Simulation summary

Within DFT-PBEsol, Be2CdZnTe4 [Cm] is found to have a bulk modulus of 52 GPa.
Within r2SCAN+D3(BJ)-ATM, ZnSiN2 (zinc silicon nitride) [P3m1] is found to have a bulk modulus of 192 GPa.
Within PET-OMAD-S (machine-learned potential), AlIn4AsP3Sb [P1] is found to have a bulk modulus of 59 GPa.
Within rigid-ion Morse (force field), Ba2SrCaTi4O12 [I4/mmm] is found to have a bulk modulus of 167 GPa.